DFT results

ordered Al0.25Ga0.75P0.75As0.25 [Cm] was studied in PBEsol, where its static dielectric constant κ equals 12.6.